Calculations on ordered Cr6Cd0.5Hg0.5Ge (Fm-3) with DFT-PBE (remark: doubtful: it includes the strain energy of another functional's geometry) yield an energy of mixing from Cr6CdGe and Cr6HgGe in the Pm-3 structure of -0.265 meV/atom.